Simulation summary

When the (001) facet of CsKSnBi (Pbcm, orthorhombic) is calculated with r²SCAN+rVV10 (remark: perhaps lowered by a distortion), the surface energy σ is 0.3 J/m2.
When CuGeAsTe (Pca21, orthorhombic) is calculated with r²SCANh, the mean atomic volume is 24 Å3/atom.